First-principles data

- TaClF8 [Pcca]: r2SCAN+rVV10 shifted to the HSE06 gap refractive index at long wavelengths 1.58, electronic permittivity 2.49, refractive index at 589 nm 1.60, birefringence at long wavelengths 0.089, birefringence at 589 nm 0.094, Abbe number 48
- wolframite-type NiMoO4: r2SCAN+U gap slope with pressure -9.6 meV/GPa, computed gap slope with log volume 1.58 eV, computed least direct gap slope with log volume 0.95 eV, log moment slope with log volume 0.13, hydrostatic bulk modulus 165 GPa
- In7Ga2Sn2 [C2/m]: r2SCAN volume 25.4 Å³/atom
- CrNi5As [P4/mmm]: r2SCAN width of hyperbolic range 0.00 eV, mean interband ε2 from 800 to 2500 nm 46
- NaGeS2 [P2/m]: r2SCAN mean Bader charge (Na) 0.86 e, mean Bader charge (Ge) 1.04 e, mean Bader charge (S) -0.95 e
- Sr6CaZr(BO3)6 [R-3]: r2SCAN electron mass (in the ab plane) 11 m_e, electron mass (along c) 16 m_e
- Na6Sr3P4S16 [R3m]: HSE06 computed least direct gap 3.47 eV, computed band gap with spin-orbit coupling 3.47 eV
- CoNi7 [P-6m2]: r2SCAN colour CIELAB (L*) 88, colour CIELAB (a*) -1, colour CIELAB (b*) 3, colour CIELAB (C*) 3
- Pt8Cu3B2 [C2/m]: r2SCAN reflectance (450 nm) 53 %, reflectance (550 nm) 58 %, reflectance (633 nm) 59 %, reflectance (650 nm) 59 %
- Sr2Pt7In12 [P-6]: r2SCAN nearest neighbours (Pt–In) 2.70 Å, nearest neighbours (Sr–Pt) 3.43 Å, nearest neighbours (Sr–In) 3.45 Å
- Cu2BrCl3 [C2/m]: r2SCAN+U+rVV10 nearest neighbours (Cu–Cl) 2.28 Å, nearest neighbours (Cu–Br) 2.41 Å
- Zn2In3Ga4 [P-1]: r2SCAN reflectance (450 nm) 83 %, reflectance (550 nm) 81 %, reflectance (633 nm) 78 %, reflectance (650 nm) 78 %
- CrHfN2 [R-3m]: r2SCAN interband ε2 (0.5 eV) 25, interband ε2 (0.75 eV) 8.9, interband ε2 (1 eV) 3.5, interband ε2 (1.25 eV) 2.7, interband ε2 (1.5 eV) 2.4, interband ε2 (2 eV) 4.2
- CsLiZrS3 [Cmcm]: r2SCAN elastic constant (C44) 19.4 GPa, elastic constant (C55) 36.1 GPa, elastic constant (C66) 15.4 GPa
- SrCuScSe2S [Cmcm]: r2SCAN gap slope with pressure -22.4 meV/GPa, computed gap slope with log volume 1.40 eV, computed least direct gap slope with log volume 0.15 eV, hydrostatic bulk modulus 62.4 GPa
- Sr6CdZr(BO3)6 [R-3]: r2SCAN volume 12.6 Å³/atom
- BiNbSe [C2/m]: r2SCAN quadrupole coupling size (Nb) 20.2 MHz, highest NQR line (Nb) 3.36 MHz, field gradient Vzz (Se) 5.75 ×10²¹ V/m², field gradient's asymmetry (Se) 0.74
- Na3BrCl2 [P-3m1]: r2SCAN electron density of states mass 0.38 m_e, effective density of conduction states at 300 K 6e+18 per cm³, distance to the next conduction band 1.65 eV, hole mass 2.5 m_e, hole density of states mass 5.7 m_e, effective density of valence states at 300 K 3.4e+20 per cm³
- Ac2NpO6 [Pnnm]: r2SCAN shifted to the HSE06 gap refractive index at long wavelengths 1.86, electronic permittivity 3.46, refractive index at 589 nm 1.90, birefringence at long wavelengths 0.076, birefringence at 589 nm 0.080, Abbe number 36
- K2NiWO2(PO4)2 [P4_12_12]: r2SCAN+U electron density of states mass 3.8 m_e, effective density of conduction states at 300 K 1.9e+20 per cm³, distance to the next conduction band of its spin 0.00 eV, distance to the conduction bottom of the other spin 0.11 eV, hole mass 6.9 m_e, hole density of states mass 6.9 m_e
- La2MgNi16 [R3m]: r2SCAN (remark: metallic, and in good metals electrons carry most of the heat) bulk over shear modulus 2.17, longitudinal sound speed 5.38 km/s, transverse sound speed 2.87 km/s, mean sound speed 3.21 km/s, Debye temperature 407 K, minimum lattice thermal conductivity 1.1 W/(m K)
- γ-S: r2SCAN+rVV10 distance to the next valence band 0.06 eV
- CaLaAsTe [R3m]: r2SCAN+rVV10 bulk modulus 53 GPa
- Cs4ZnH6 [Cm]: r2SCAN+rVV10 electron mass (along b) 1.2 m_e, electron mass (at 19° from the normal to the ab plane) 1.2 m_e, electron mass (at 19° from a) 1.4 m_e